The reaction O-H* + AlH3(NEtMe2) → O-AlH2(NEtMe2)* + H2 (first ligand exchange) on hydroxylated α-Al2O3(0001), with 15.3 bridging OH per nm² (1.37 nm² cell) was studied in r2SCAN+rVV10, where its Al-O bond length of the newly formed bond in the product equals 1.73 Å.
Within r2SCAN, a dangling bond on a Si atom with two Si-Ge bonds and one Si-O bond near the interface of a HfO2/SiO2 gate stack on Si0.75Ge0.25(001) pseudomorphically strained to Si (0.4 Å into the Si0.75Ge0.25 from interface 4, the lower (001) face of Si0.75Ge0.25 against SiO2, total charge 0, reaction: among the atoms of Si• + H2S, a step that breaks Hf-S and forms Si-S and Hf-H) (remark: one path at one site in one model; a more direct path may be much lower; only H's modes are counted, with one too many at the saddle; not checked against measurements) is found to have a zero-point vibrational energy (ZPVE) correction to the forward barrier height, with H of -0.063 eV, a ZPE correction to E_a,fwd with D in place of H of -0.045 eV, a ZPE correction to the reverse activation energy (H) of 0.052 eV, a zero-point energy correction to the reverse barrier for deuterium of 0.037 eV, a ZPE correction to the reaction energy (H) of -0.115 eV and a change in reaction energy due to zero-point energy, deuterated of -0.082 eV.
Within r2SCAN, the fcc Cu(111) / 4 atomic planes of bcc W(110) / fcc Cu(111) junction (listed from the bottom up, matched at 9:7:9 surface cells, strained by up to 1.7%, each crystal's close-packed rows turned from the last one's by 7° then 7°, the two leads twinned) (remark: an idealized interface) is found to have an interplanar spacing across the interface between the lower Cu and the W of 2.24 Å and a d_min(Cu–W) between the lower Cu and the W of 2.61 Å.
H atom loss from gas-phase SnHI⁻ to give SnI⁻ was studied in ωB97M-V//ωB97X-D3(BJ) (remark: not checked against measurements), where its dissociation energy at 0 K equals 2.59 eV.
The reaction SiH2Cl2(g) → SiHCl2* + H* (dissociative adsorption; SiHCl2 goes to the Si atom and H to the Ge atom) at the two atoms of one dimer (bare Si and bare Ge) on clean, fully strained Si0.5Ge0.5(001)-2×1, lattice-matched in plane to Si (strain −2.0%) (lateral cell area of 2.36 nm²) was studied in transition-state theory on HSE06-D3(BJ)//r2SCAN+rVV10 (remark: r2SCAN+rVV10 missed its lab check on barriers; one random arrangement of the alloy), where its common logarithm of the barrier-crossing frequency per free site, in s⁻¹, from the gas at 1 Torr and 400 °C equals 1.8, its common logarithm of the barrier-crossing frequency per free site, in s⁻¹, from the gas at 1 Torr and 600 °C equals 1.7, its common logarithm of the barrier-crossing frequency per free site, in s⁻¹, from the gas at 1 Torr and 800 °C equals 1.7, its common logarithm of the barrier-crossing frequency per free site, in s⁻¹, from the gas at 1 Torr and 1000 °C equals 1.8, its log10 of the rate constant in s⁻¹ from the adsorbed state at 400 °C equals 8.6 and its log10 of the rate constant in s⁻¹ from the adsorbed state at 600 °C equals 9.4.
A C atom (bonded to N and 2 C; one of 2 alike) of intact adsorbed benzotriazole on clean Si(100)-p(2×2) surface with asymmetric dimers (0.85 nm⁻² coverage) was studied in r2SCAN on r2SCAN+rVV10 geometries (remark: less sure, as electrons probably drifted into a level that the hole pulls down), where its q_Bader(C) with the core hole (hole charge included) equals -0.77 e and its adsorbate's uptake of Bader electrons in response to core ionisation (overstates the charge transfer) equals 0.41.
Within rev-vdW-DF2, breakdown of CCHCHCO already adsorbed on nickel (111) into CHCHC* and CO* (remark: this method missed its lab check) is found to have a forward activation barrier from the adsorbed reactant of 0.52 eV.
A Cl-on-P substitution (Cl_P) in cubic GaP (energetically preferred configuration in each charge state) was studied in r2SCAN (remark: not checked against measurements), where its (2+/0) thermodynamic transition level above the valence band edge equals 1.26 eV, its d(E_T − E_V)/dp, +2/0 level equals -24 meV/GPa and its pressure derivative of the (+2/0) level depth below the conduction-band minimum equals 5 meV/GPa.
polar orthorhombic (Pca21) ZrO2 with Si on 6.25% of the cation sites ((111) film at 0% biaxial strain, one quasi-random Zr30Si2O64 cell) was studied in r2SCAN+rVV10, where its mass density equals 5.863 g/cc and its effective IR-active phonon frequency equals 293 cm-1.
Within PBEsol, interstitial N in cubic BAs in F-43m (charge -1) (remark: from a small supercell, whose images affect the defect strongly; rough, as an atom is too loosely held to be harmonic; rough, as it relaxed to another structure than r2SCAN's; that move may be an artifact of one k-point; rough, as its distortion may be an artifact of one k-point) is found to have an on-site IFC of N (softest axis) of 1.6 eV/Å², an intermediate principal value of the onsite force-constant tensor Φ_ii of the nitrogen atom of 12.7 eV/Å² and a largest eigenvalue of the on-site force-constant matrix of N of 59.9 eV/Å².
A surface Al atom (bonded to 6 Ni and 3 Al, and to Cl of the adsorbate; 0.2 Å above the adsorbate-free surface's top heavy atom; one of 4 alike) beside reacted SnCl4 (split into Cl3Sn (on Al and Ni) and Cl (on Al and Ni)) on clean (110) surface of NiAl (1.08 nm⁻² coverage) was studied in RPBE ΔSCF on r2SCAN+rVV10 geometries (remark: its lab check passed, but had no case like this; other products may be lower), where its aluminum 2p3/2 core-electron binding energy shift (ΔCEBE) from the same level in the substrate equals 0.37 eV.
Within scalar-relativistic LDA, an isolated pair of neutral He and Ca atoms (lowest electronic state found, head-on collision, by centre-of-mass energy) (remark: not checked against measurements) is found to have a r_min at 1 eV of 1.787 Å, a r_min at 3 eV of 1.458 Å, a r_min at 10 eV of 1.145 Å, a r_min at 30 eV of 0.846 Å, a r_min at 100 eV of 0.555 Å and a r_min at 300 eV of 0.3658 Å.